crystal	case	theory	remark	result
reconstructed β-Si₃N₄(0001) without any termination	one impact of a neutral 25 eV Ar atom, perpendicular impact 0.1 Å from the topmost atom (N), trajectory 0.10 Å from N at the top and 1.47 Å from Si at −0.6 Å relative to the top, substrate T = 0 K, at the time of greatest force on the projectile	r2SCAN molecular dynamics	one trajectory, not a mean	force on the projectile 21.7 eV/Å; distance from the projectile to the nearest N atom 1.64 Å; depth of the projectile (below the host's highest atom, negative above it) -1.19 Å; kinetic energy of the projectile 9.52 eV
bare W(110)	one impact of a neutral 5 eV H atom, incident along the normal, on a line that passes 0.87 Å from W at the top and 0.84 Å from W 2.1 Å below the top, slab at 0 K, at the moment of the greatest force on the projectile	r2SCAN molecular dynamics	one trajectory, not a mean; leaves out the loss to the electrons, which may be larger	force on the projectile 20.6 eV/Å; distance from the projectile to the nearest W atom 1.23 Å; depth of the projectile (below the host's highest atom, negative above it) -0.76 Å; kinetic energy of the projectile 3.67 eV
GaN(0001), with three Cl for every four top Ga atoms	one impact of a neutral 5 eV H atom, incident along the normal, aimed at a point 0.1 Å from the highest Ga atom, on a line that passes 1.78 Å from Cl 1.8 Å above the top and 1.85 Å from Cl 1.8 Å above the top, slab at 0 K, at the moment of the greatest force on the projectile	r2SCAN molecular dynamics	one trajectory, not a mean	force on the projectile 25.2 eV/Å; distance from the projectile to the nearest Ga atom 1.05 Å; depth of the projectile (below the host's highest atom, negative above it) -1.04 Å; kinetic energy of the projectile 0.22 eV
amorphous SiO2 with 1.4 free OH per nm²	one impact of a neutral 25 eV H atom, incident along the normal, on a line that passes 0.34 Å from O 0.6 Å below the top and 1.46 Å from Si 1.2 Å below the top, slab at 0 K, at the moment of the greatest force on the projectile	r2SCAN molecular dynamics	one trajectory, not a mean; a learned potential made the glass	force on the projectile 110.8 eV/Å; distance from the projectile to the nearest O atom 0.57 Å; kinetic energy of the projectile 9.70 eV